Calculated properties

Compound  Symmetry  Functional  Energy of mixing from BaGe7P12 and BaGe7As12 in the R-3 structure [meV/atom]
BaGe7As3P9  P1, #1  PBEsol  7.196